Q: What does r2SCAN+D3(BJ) give for BiSb3P4S4 [P1, no. 1] (remark: doubtful: the reference from which the result counts may be unsound)?
A: The alloy formation enthalpy from the P1 parent compounds SbPS and BiPS is 0.220 meV per atom.